Q: What does hybrid DFT (HSE06) give for Mn3AgAs in P-4m2 (remark: doubtful: it relaxed to a cell whose proportions differ from the given one's by over 8%)?
A: The DOS within ~0.4 eV of E_F is 0.339 states/eV per atom and the highest spin moment of any atom is 4.602 Bohr magnetons.

Task: estimate the DFT (PBEsol) result for TiRhCo2 in P4/mmm.
Answer: DOS within ~0.4 eV of E_F 1.283 states/eV per atom

Task: estimate the rVV10 result for Nb3SnS7Se in P3m1.
Answer: DOS within ~0.4 eV of E_F 0.623 states/eV per atom

Task: estimate the TM result for HfZrGe2 in Pm.
Answer: DOS within ~0.4 eV of E_F 0.370 states/eV per atom

Task: estimate the hybrid DFT (HSE06) result for Sn2S3 in C2/m.
Answer: DOS within ~0.4 eV of E_F 0.334 states/eV per atom

Task: estimate the hybrid DFT (HSE06) result for SrMgCdInSn in C2.
Answer: DOS within ~0.4 eV of E_F 0.218 states/eV per atom and largest normal-mode wavenumber at the simulation cell's Brillouin-zone center 219.4 cm⁻¹

Task: estimate the DFT (PBEsol) result for Co2Ni2GaHg3 in Fmmm.
Answer: DOS within ~0.4 eV of E_F 0.847 states/eV per atom, spin polarization ratio near the Fermi energy -19.25 % and highest spin moment of any atom 0.528 Bohr magnetons

Task: estimate the hybrid DFT (HSE06) result for ScZrCo2 in Cmmm.
Answer: DOS within ~0.4 eV of E_F 0.378 states/eV per atom, spin polarization ratio near the Fermi energy 30.94 % and highest spin moment of any atom 1.590 Bohr magnetons

Task: estimate the r2SCAN-L result for BaHfRhP2 in F222.
Answer: DOS within ~0.4 eV of E_F 0.411 states/eV per atom

Q: What does DFT (r2SCAN) give for Li3Ag2HgAt6 in P31m?
A: The DOS within ~0.4 eV of E_F is 0.226 states/eV per atom.

Q: What does DFT (PBEsol) give for ScNb2Pt6Ni3 in C2/m?
A: The DOS within ~0.4 eV of E_F is 0.781 states/eV per atom, the Hill shear modulus is 102.4 GPa, the Hill Young's modulus E_H is 269.3 GPa, the largest normal-mode wavenumber at the simulation cell's Brillouin-zone center is 272.6 cm⁻¹, the energy of mixing ΔE_mix (reference states: ScPt2Ni and NbPt2Ni, both in space group P4/mmm) is -59.49 meV atom⁻¹ and the VRH Poisson's ratio is 0.315.

Q: What does DFT (LDA) give for BaSrAu4Ag2Zn4 in C2/m (at 6 GPa)?
A: The DOS within ~0.4 eV of E_F is 0.346 states/eV per atom.

Task: estimate the rVV10 result for Ti2ZrSnS8 in Cm.
Answer: DOS within ~0.4 eV of E_F 0.159 states/eV per atom and largest normal-mode wavenumber at the simulation cell's Brillouin-zone center 352.2 cm⁻¹

Task: estimate the BEEF-vdW result for Ca2SnBi in P4/mmm.
Answer: DOS within ~0.4 eV of E_F 0.467 states/eV per atom

Q: What does DFT (PBEsol) give for CoMn in P4/mmm (remark: doubtful: it relaxed to a cell whose proportions differ from the given one's by over 8%)?
A: The DOS within ~0.4 eV of E_F is 1.256 states/eV per atom and the highest spin moment of any atom is 1.485 Bohr magnetons.

Task: estimate the rev-vdW-DF2 result for Ba4Mg2AgAuSn4 in Imm2.
Answer: DOS within ~0.4 eV of E_F 0.758 states/eV per atom